the reaction Ni(CH2CHCH2)(Cp)* + H* → Ni(CH2CHCH2)* + CpH* on Ni/Si-terminated NiSi(111) precovered with 2.6 H per nm² (slab area 1.16 × 10⁻¹⁴ cm² per cell) was studied in rev-vdW-DF2 (remark: this method missed its lab check on clean surfaces' barriers; the layer rearranges into a higher form than its reference, and a lower one may exist; the clean surface's value is doubtful; the clean surface was searched harder than the layer; DFT didn't follow the whole path; it binds differently on the clean surface), where its change in transition-state energy from the clean surface, with both energies relative to the gas equals 0.36 eV.